Computed values

a TaSe₃(001) (P2₁/m)/MoS₂(0001) (R3m) stack was studied in r2SCAN+rVV10, where its d_min (film–substrate) equals 3.13 Å and its dipole-induced potential shift at the interface equals 0.19 eV.
a C(0001) (P6₃/mmc)/NiBr₂(0001) (R-3m) stack was studied in r2SCAN+rVV10, where its d_min (film–substrate) equals 3.46 Å and its dipole-induced potential shift at the interface equals -0.75 eV.
Im-3m Cs(110) on P63mc BeO(11-20) was studied in r2SCAN+rVV10, where its d_min (film–substrate) equals 3.41 Å and its dipole-induced potential shift at the interface equals 0.42 eV.
Within r2SCAN+rVV10, a LiPb(11-20) (R-3m)/CdZnTe₂(112) (P-4m2) [zincblende (110)] stack is found to have a d_min (film–substrate) of 2.73 Å and a dipole-induced potential shift at the interface of -0.67 eV.
Within r2SCAN+rVV10, a TiSi₂(001) (Fddd)/Ta₂O₅(100) (C2/c) stack is found to have a d_min (film–substrate) of 1.79 Å and a dipole-induced potential shift at the interface of -1.25 eV.
Within r2SCAN+rVV10, a PdCoO₂(0001) (R-3m)/MgTi₂O₅(001) (Cmcm) stack is found to have a d_min (film–substrate) of 1.98 Å and a dipole-induced potential shift at the interface of -0.08 eV.
Within r2SCAN+rVV10, a Mo(110) (Im-3m)/AgAlTe₂(110) (I-42d) stack is found to have a d_min (film–substrate) of 2.58 Å and a dipole-induced potential shift at the interface of 0.44 eV.
Within r2SCAN+rVV10, a TiW(110) (Fd-3m) [bcc (110)]/CaTiO₃(001) (Pnma) stack is found to have a d_min (film–substrate) of 1.97 Å and a dipole-induced potential shift at the interface of 1.05 eV.
a ScSb(100) (Fm-3m)/AgGaSe₂(110) (I-42d) stack was studied in r2SCAN+rVV10, where its d_min (film–substrate) equals 2.61 Å and its dipole-induced potential shift at the interface equals -0.46 eV.
a Pt₂Ge₃(100) (Pnma)/ScAlN₂(100) (Pmc2₁) [wurtzite (11-20)] stack was studied in r2SCAN+rVV10, where its d_min (film–substrate) equals 2.06 Å and its dipole-induced potential shift at the interface equals 2.10 eV.
Within r2SCAN+rVV10, a Co₂MnSn(110) (Fm-3m)/LaYO₃(100) (Pnma) stack is found to have a d_min (film–substrate) of 1.95 Å and a dipole-induced potential shift at the interface of 1.38 eV.
Within r2SCAN+rVV10, a Co₂Si(100) (Pnma)/Sb₂S₃(101) (Pnma) stack is found to have a d_min (film–substrate) of 2.10 Å and a dipole-induced potential shift at the interface of -1.37 eV.